Within HSE06 at r2SCAN's lattice, a native oxygen interstitial complexed with titanium replacing zirconium in monoclinic O2Zr (charge +1, C1 symmetry, local vibrational mode: the only one, mainly a stretch of O-O) (remark: its lab check passed, but had no case like this) is found to have a mode frequency (harmonic) of 1138 1/cm. Within optB88-vdW//rev-vdW-DF2, the reaction AlH(Cp)* → Al(Cp)* + H* on Al/Cu-terminated θ-CuAl2(101) (remark: the same calculation in rev-vdW-DF2 missed its lab check; no saddle, as the path falls straight to the products) is found to have an energy of the highest point on the proposed path relative to the adsorbed reactant of 0.20 eV. interstitial-type O defect near the boundary of non-crystalline ZrO2 on non-crystalline Al2O3 (site 0.2 Å deep on the a-Al2O3 side of interface 2, coordination 1 Al + 1 O + 2 Zr for q = 0, 1 Al + 2 Zr for q = -2) was studied in TASK (remark: one site in one model; shallow levels aren't counted), where its energetically favored charge state with the Fermi level at the top of the valence band of amorphous ZrO2 equals 0.00 e and its q(EF = E_CBM), a-ZrO2 equals -2 e. gaseous Hf(OMe)4 (name: tetramethoxohafnium) was studied in binary-encounter-Bethe (BEB) theory on G0W0 levels//ωB97X-D3(BJ) (remark: not checked against measurements), where its total electron ionization cross section at 70 eV equals 24.1 Å², its total electron ionization cross section at 100 eV equals 24.0 Å², its total electron ionization cross section at 200 eV equals 19.6 Å², its total electron ionization cross section at 500 eV equals 11.8 Å² and its total electron ionization cross section at 1000 eV equals 7.24 Å². a free-standing (111) film of 5 cation layers cut from cubic (Fm-3m) HfO2 (with 4 H2O taken up on each face per 44 Å² cell) was studied in r2SCAN+rVV10 (remark: not checked against measurements; the film left that phase as it relaxed, and what it became depends on the search), where its average bond length of 3-fold coordinated surface O equals 2.06 Å, its average Bader charge of surface O_3c equals -1.28 e, its average bond length of 4-fold coordinated surface O equals 2.24 Å, its average Bader charge of surface O_4c equals -1.33 e, its average bond length d_avg between surface OH and its 1 coordinating cation equals 2.10 Å and its average Bader charge of surface OH bonded to 1 cation equals -0.70 e. Within r²SCAN, Al on Si's site next to interstitial Li in α-quartz SiO2 in P3221 (charge 0, atom: Li with 4 O at 1.91 to 2.00 Å, 1 Al at 2.60 Å and 1 Si at 2.61 Å, part of the defect) is found to have a ground-state q_Bader(Li) of 0.86 e. Within HSE06 ΔSCF on r2SCAN+rVV10 geometries, an N atom (bonded to 2 C and Hf; one of 3 alike) of intact adsorbed Hf(NMe2)4 on a-Si3N4 with 4.3 F/nm² and 4.3 NH/nm² (adsorbate coverage of 0.86 per nm²) (remark: not checked against measurements; one small patch, and a learned potential made the glass; the surface is metastable, as it has a lower form) is found to have a shift of the nitrogen 1s binding energy from that of nitrogen bonded to 2 C and one Hf in tetrakis(dimethylamino)hafnium vapour of -0.12 eV. Within PBEsol ΔSCF on r2SCAN+rVV10 geometries, a surface Al atom (bonded to 6 Al, and to N of the adsorbate; 0.7 Å above the adsorbate-free surface's top heavy atom) beside intact adsorbed SiMe2(NMe2)2 on clean Al(111) surface (adsorbate coverage of 0.91 per nm²) (remark: its lab check passed, but had no case like this) is found to have an Al 2p3/2 core-level binding energy relative to EF (calibrated against one experimental peak) of 73.15 eV and a XPS chemical shift of Al 2p3/2 from the substrate component of 0.51 eV. (Zn, W) co-doped monoclinic Hf0.5Zr0.5O2 (P21/c) with 6.25% Zn and 6.25% W on the cation sites (fully relaxed, single Hf14Zr14Zn2W2O64 SQS) was studied in LDA (remark: not checked against measurements), where its calculated E_gap (counting any defect levels) equals 2.5 eV. Within PBEsol on r2SCAN geometries, magnesium diffusing by the vacancy mechanism in N3Nb4 in No. 139 (replacing niobium, with a niobium-site vacancy as its partner) (remark: the same calculation in r2SCAN missed its lab check) is found to have a Q at fixed vacancy concentration of 3.43 eV. An ordered alloy formed by replacing 1 out of every 16 W atoms with Ni in W in No. 229 (W15Ni (Pm-3m), neutral cell, [100] uniaxial tension with lateral and shear stresses relaxed) was studied in r²SCAN, where its true stress in tension at 1% strain equals 3.62 GPa, its true stress in tension at 2.5% strain equals 8.60 GPa, its true stress in tension at 5% strain equals 15.9 GPa, its true stress in tension at 7.5% strain equals 21.5 GPa, its true stress in tension at 10% strain equals 24.7 GPa and its true stress in tension at 12.5% strain equals 26.1 GPa. Within r2SCAN+rVV10, the reaction La-O + H2O → La-OH + H-O of one molecule with one La-O bond in amorphous La2Hf2O7 (at one 2.42 Å bond picked for a low transition state, with the attacked La bonded to 6 O, and the leaving O to 1 Hf and 2 La at angles of 104° and 131° to the bond, at the transition state) (remark: a learned potential made the glass; other bonds change too; the attacked bond doesn't fully break) is found to have a Bader charge on the attacked La atom of 2.19 e, a Bader charge on the leaving O atom of -1.33 e, a Bader charge on the O atom of the molecule of -1.34 e and a Bader charge on the transferred H atom of 0.62 e. Within rev-vdW-DF2, solid Cr(C11H10)(CO)3 (C11H10 has SMILES C1=CC2CC1c1ccccc12) (molecular crystal, Pna2₁ (No. 33), 4 formula units per cell) (remark: this method missed its lab check on differences between like compounds) is found to have a vibrational zero-point energy of the vapour relative to the solid of -4.3 kJ/mol. HI* → H* + I* on CoAl(110) (Al/Co-terminated) with 3.3 I/nm² preadsorbed (surface cell area 0.91 nm²) was studied in optB88-vdW//rev-vdW-DF2 (remark: the same calculation in rev-vdW-DF2 missed its lab check on clean surfaces' barriers; any barrier to entering the layer is left out; the saddle is mainly another motion than the bond's breaking), where its ETS relative to the gas-phase reactant equals -0.76 eV. Within G0W0@ωB97X-D3(BJ)//ωB97X-D3(BJ), gaseous Mo(acac) (name: (acetylacetonato)molybdenum) (remark: not checked against measurements; a ground state's spin is unsure) is found to have a BE of occupied level 13 (levels counted from the highest, degeneracies grouped) of 14.1 eV, a BE of occupied level 14 (levels counted from the highest, degeneracies grouped) of 14.5 eV, a BE of occupied level 15 (levels counted from the highest, degeneracies grouped) of 14.7 eV, a BE of occupied level 16 (levels counted from the highest, degeneracies grouped) of 15.2 eV, a BE of occupied level 17 (levels counted from the highest, degeneracies grouped) of 15.4 eV and a BE of occupied level 18 (levels counted from the highest, degeneracies grouped) of 16.3 eV. Within HSE06, interstitial O near the SiO2/Al0.25Ga0.75N interfaces on both polar faces (5.1 Å into the Al0.25Ga0.75N from interface 2, the N face, (000-1), of Al0.25Ga0.75N against SiO2, bonded to 2 Al + 2 Ga at charge +2, bonded to 3 Al at charge -2) (remark: one site in one model; the defect moves or rebonds away from this site) is found to have an integrated spin density in charge state +2 of 2 μ_B, an O–Al bond length, the shortest bond of the O atom, in charge state +2 of 1.865 Å, an IAO charge of the O atom, charge state +2 of -0.77 e and a Hirshfeld spin moment of the N atom carrying the most spin, charge state +2 of 0.71 μ_B. A Ga atom (bonded to 4 O; 3.17 Å from the defect) at interstitial H (charge +1; as a hydroxyl; nearest metals Ga at 2.4 Å, In at 2.6 Å, Ga at 2.7 Å, Zn at 2.9 Å and Ga at 3.2 Å) in amorphous multicomponent oxide with In, Ga and Zn cations in a mole ratio of 1:3:2 was studied in HSE06 on r2SCAN geometries (remark: such values missed their lab check; a learned potential made the glass; the sign means little, as η is near 1), where its C_Q(⁷¹Ga) equals -15.4 MHz. Within HSE06 on r2SCAN geometries, an O atom (bonded to 3 In; 3.75 Å from the defect) at an O vacancy (charge +2; the missing O was bonded to 4 In; nearest metals In at 2.1 Å, In at 2.1 Å, In at 2.6 Å, In at 3.0 Å and In at 3.5 Å) in In2O3 in the amorphous state (remark: such values missed their lab check; a learned potential made the glass) is found to have an oxygen-17 quadrupolar coupling C_Q of 5.48 MHz. Within LAK on r2SCAN geometries, an O atom (bonded to 3 Ga; 3.71 Å from the defect) at an O vacancy holding one H (charge +1; as H on metal; the missing O was bonded to 3 Ga; nearest metals Ga at 1.8 Å, Ga at 2.1 Å, Ga at 2.9 Å, Ga at 3.1 Å and Ga at 3.7 Å) in amorphous gallium-zinc oxide (5:1 Ga:Zn) (remark: such values missed their lab check; a learned potential made the glass; includes a lasting rearrangement of the glass) is found to have an oxygen-17 quadrupolar coupling C_Q of 5.93 MHz. the Rh(acac)3* → Rh(acac)2* + acac* step on rhodium (211) bearing 1.1 adsorbed acetylacetonate per nm² (1.78 nm² cell, acac: acetylacetonate) was studied in rev-vdW-DF2 (remark: DFT didn't follow the whole path), where its breaking Rh-O bond distance at the TS equals 2.03 Å, its ν‡ (magnitude of the imaginary frequency, fixed slab) equals 76 1/cm, its Q_ads^TS (Bader, net) equals -0.29 e and its zero-point energy correction to the forward activation energy equals -0.06 eV. Within r2SCAN on HSE06 geometries, Ca on Al's site next to Zr on Al's site in alpha-Al2O3 in R-3c (charge -1, spin 1/2, about C3 symmetry, nucleus: Al with 6 O at 1.81 to 2.00 Å, 2.89 Å from the atom with the most spin, mean of 3 alike) (remark: the isotropic part lacks core polarization) is found to have an isotropic component of the aluminum-27 hyperfine interaction of 6.85 MHz and a b(²⁷Al) = (A∥ − A_iso)/2 of 0.49 MHz. A substitutional osmium atom in C in No. 227 (charge -1, spin 1/2, about C3v symmetry, nucleus: Os with 12 C at 1.82 to 2.59 Å, part of the defect and with the most spin) was studied in HSE06 (remark: transition-metal guests' couplings missed their lab check; much of the isotropic part may be the PAW potential's error; the PAW potential made test molecules' isotropic parts too large; the orbital term is left out, and may be large; the isotropic part lacks core polarization; in a test radical the isotropic part was over 25% off the all-electron value), where its ¹⁸⁹Os HFC constant a_iso equals 5.48 MHz. Within r2SCAN-D4//ωB97X-D3(BJ), the gas-phase insertion reaction of GeH2 with SiHCl3 giving GeH3SiCl3 (remark: the same calculation in ωB97M-V missed its lab check on activation energies; a lower saddle may exist) is found to have a Δ‡H at 298 K (singlet PES, referenced to separated reactants) of -37.6 kJ/mol. I_S-doped wurtzite CdS (P63mc, 6.25% of S sites, 1.2×10²¹ cm⁻³) (periodic impurity array (q = 0), undoped r2SCAN+rVV10 latt. params., w/o SOC) was studied in LAK on r2SCAN geometries (remark: the same calculation in HSE06 missed its lab check), where its Fermi level relative to the valence band maximum equals 3.242 eV, its shift of the absorption edge to higher energy equals 1.475 eV, its m*e,opt equals 0.522 m0 and its bare plasma energy equals 1.82 eV. nitrogen-doped polar orthorhombic HfO2 (space group Pca2_1), N on 3.12% of anion sites, compensating V_O on 1.56% of O sites ((001) orientation, 0% equibiaxial strain, Hf32O61N2 simulation cell, homogeneous switching through the tetragonal (T) phase) was studied in r2SCAN+rVV10 (remark: this method missed its lab check; real films switch at far lower fields), where its intrinsic coercive field from max. dE/dP along the path, forward switching equals 17.2 MV/cm and its ideal coercive field from the steepest point of the switching energy profile, backward equals 13.8 MV/cm. Within r2SCAN+rVV10//rev-vdW-DF2, the reaction MoCp2Cl2(g) + 1/2 Si2H6(g) → Mo(s) + 2 CpH(g) + SiCl2(g) + 1/2 H2(g) (remark: this method missed its lab check, putting depositions too far uphill) is found to have an electronic reaction energy ΔEr of 1.39 eV, a reaction free energy at 200 °C with each gas at 1 bar of -0.25 eV, a reaction free energy at 300 °C with each gas at 1 bar of -0.58 eV and a reaction free energy at 400 °C with each gas at 1 bar of -0.90 eV. Within r2SCAN on HSE06 geometries, an interstitial chlorine atom complexed with a substitutional selenium atom in Si (charge 0, spin 1/2, about Cs symmetry, nucleus: Si with 1 Cl at 2.06 Å and 3 Si at 2.32 to 2.33 Å, 4.76 Å from the atom with the most spin) (remark: probably depends on the cell's size; sensitive to the k-mesh) is found to have an atomic spin population (Voronoi partitioning) of 0.015 electrons. Within rev-vdW-DF2, atomic I adsorbed on Ru(0001) precovered with 1.3 hfac per nm² (1.59 nm² cell, hfac: hexafluoroacetylacetonate) is found to have a shortest I-Ru distance (adsorbate I, surface Ru) of 2.71 Å. The etch step *Zn + *OH + HF(g) + H2O(g) → *Zn-F + H2O(g) + H2O(g) (HF turning OH into H2O, with H2O as the proton's relay) on hydroxylated wurtzite ZnO(10-10), with 3.0 terminal OH, 3.0 bridging OH and 3.0 H2O per nm² (1.34 nm² surface cell) was studied in r2SCAN+rVV10, where its vacuum-aligned HOMO level of the starting slab equals -5.85 eV, its slab conduction band minimum (CBM) including surface states, relative to vacuum, before reaction equals -4.08 eV and its change Δp in the outward component of the cell's electric dipole moment from the starting surface to the activated complex equals 0.24 e Å. Within r2SCAN on HSE06 geometries, nickel replacing silicon in sinoite (N2OSi2) (charge -1, spin 3/2, about C1 symmetry, nucleus: N with 2 Si at 1.68 Å and 1 Ni at 1.87 Å, 1.87 Å from the atom with the most spin) (remark: in a test radical the isotropic part was over 25% off the all-electron value) is found to have a ¹⁴N Fermi contact hyperfine constant of 11.9 MHz and a ¹⁴N dipolar HFCC A_dip (A∥ = A_iso + 2A_dip) of 2.18 MHz. W diffusion in bulk fcc Ir was studied in RPBE (remark: the same calculation in r2SCAN missed its lab check), where its Em of the W–vacancy complex on Ir sites equals 3.08 eV. An O atom (of a hydroxyl; neighbours Zn at 2.01 Å (which has 4 O), Zn at 2.10 Å (4 O), In at 2.15 Å (5 O); H at 0.997 Å; 1.0 Å from the defect) at interstitial H (charge +1; as a hydroxyl; nearest metals Zn at 2.4 Å, Zn at 2.4 Å, Zn at 2.5 Å, Zn at 2.6 Å and Zn at 2.7 Å) in amorphous indium-zinc oxide (1:5 In:Zn) was studied in r²SCAN (remark: not checked against measurements; a learned potential made the glass; includes a lasting rearrangement of the glass; without the cell's charged background, about 0.2 eV higher per unit of positive charge; with the core hole its sign may differ), where its O 1s XPS binding energy shift (initial-state approximation) referenced to the mean of all O sites in the defect-free film equals 0.99 eV and its initial-state O 1s core-level binding energy shift relative to the same atom in the defect-free structure equals 0.97 eV.